Simulation summary

Formula, Symmetry, System, Functional, Result
(010)-oriented orthorhombic Ag2GeTeS2 surface, "Imm2, No. 44", "Ag-terminated, with S beneath", r²SCAN+rVV10, outer atoms move out from slab middle (Ag) -0.64 Å
(10-10)-oriented hexagonal Mg6YLa2 surface, "P6/mmm, No. 191", "LaMg2-terminated, with YMg2 beneath", r²SCAN, outer atoms move out from slab middle (Mg) -0.02 Å; outer atoms move out from slab middle (La) -0.06 Å
(102)-oriented tetragonal Pd4Se surface, "P-42_1c, No. 114", "Pd-terminated, with Se beneath", r²SCAN, outer atoms move out from slab middle (Pd) -0.60 Å
(011)-oriented orthorhombic CoMn3 surface, "Immm, No. 71", "terminated by half a layer of Mn, with Mn and Co beneath", r²SCAN, outer atoms move out from slab middle (Mn) -0.06 Å
(100)-oriented monoclinic GaCaLiN2 surface, "P2_1/c, No. 14", "LiGa-terminated, with N beneath", r²SCAN, outer atoms move out from slab middle (Li) 0.18 Å; outer atoms move out from slab middle (Ga) -0.13 Å
(110)-oriented cubic Mo3TiN4 surface, "Pm-3m, No. 221", "terminated by half a layer of Mo2N2, with TiMoN2 beneath", r²SCAN, outer atoms move out from slab middle (Mo) -0.39 Å; outer atoms move out from slab middle (N) -0.17 Å
(010)-oriented triclinic PdNi7Si8 surface, "P-1, No. 2", "Ni-terminated, with Si and Ni beneath", r²SCAN, outer atoms move out from slab middle (Ni) -0.13 Å
(010)-oriented monoclinic BaVO6P surface, "P2_1/c, No. 14", "O-terminated, with Ba beneath", r²SCAN, outer atoms move out from slab middle (O) -0.29 Å
β-SnS, Cmcm, "(131) surface, ending in Sn over S", r²SCAN+rVV10, outer atoms move out from slab middle (Sn) -0.14 Å
(10-11)-oriented hexagonal Pd5La surface, "P6/mmm, No. 191", "terminated by half a layer of Pd, with Pd and LaPd2 beneath", r²SCAN, outer atoms move out from slab middle (Pd) -0.05 Å
(110)-oriented cubic V6SiSb surface, "Pm-3, No. 200", "terminated by half a layer of V, with V beneath", r²SCAN, outer atoms move out from slab middle (V) -0.18 Å
(10-11)-oriented rhombohedral Al6Ge5 surface, "R-3c, No. 167", "Al-terminated, with Al and Ge beneath", r²SCAN, outer atoms move out from slab middle (Al) -0.64 Å
BiInO3, Pna21, "(110) surface, ending in half a plane of Bi over half a plane of O, half a plane of Bi and 2 O", r²SCAN, outer atoms move out from slab middle (Bi) 0.13 Å
(110)-oriented cubic Zr4C3N surface, "Pm-3m, No. 221", "terminated by half a layer of Zr2C2, with Zr2CN beneath", r²SCAN, outer atoms move out from slab middle (Zr) -0.23 Å; outer atoms move out from slab middle (C) -0.17 Å
(100)-oriented orthorhombic iron ditelluride surface, -, "Te-terminated, with Fe beneath", r²SCAN, outer atoms move out from slab middle (Te) 0.04 Å
(001)-oriented orthorhombic LiK3P2O7 surface, "C222_1, No. 20", "terminated by half a layer of K, with O beneath", r²SCAN, outer atoms move out from slab middle (K) -0.29 Å
(001)-oriented tetragonal AgMg3Sr4 surface, "P4/mmm, No. 123", "terminated by half a layer of Ag, with Sr beneath", r²SCAN, outer atoms move out from slab middle (Ag) -0.94 Å
Hf2N, Pnnm, "(100) surface, ending in half a plane of N over Hf", r²SCAN, outer atoms move out from slab middle (N) -0.31 Å
(10-10)-oriented hexagonal AuTbGe surface, "P6_3mc, No. 186", "AuGe-terminated, with 2 Tb beneath", r²SCAN, outer atoms move out from slab middle (Au) -0.16 Å; outer atoms move out from slab middle (Ge) 0.01 Å
(31-1)-oriented monoclinic Pt2Ni5 surface, "C2/m, No. 12", "Pt2Ni5-terminated, with Pt2Ni5 beneath", r²SCAN, outer atoms move out from slab middle (Pt) 0.01 Å; outer atoms move out from slab middle (Ni) -0.03 Å
(100)-oriented cubic CaBa4B3N6 surface, "Im-3m, No. 229", "terminated by half a layer of Ba, with N beneath", r²SCAN, outer atoms move out from slab middle (Ba) -0.09 Å
(112)-oriented tetragonal SnAuNb2 surface, "I4/mmm, No. 139", "SnAuNb2-terminated, with SnAuNb2 beneath", r²SCAN, outer atoms move out from slab middle (Nb) -0.13 Å; outer atoms move out from slab middle (Sn) 0.36 Å; outer atoms move out from slab middle (Au) -0.04 Å
(211)-oriented B2 barium sulfide surface, -, "BaS-terminated, with BaS beneath", r²SCAN+rVV10, outer atoms move out from slab middle (S) -0.01 Å; outer atoms move out from slab middle (Ba) -0.17 Å
(10-17)-oriented α-BBO surface, -, "O-terminated, with O (out of BO), B, BaO2, B (out of BO) and 2 O beneath", r²SCAN, outer atoms move out from slab middle (O) -0.07 Å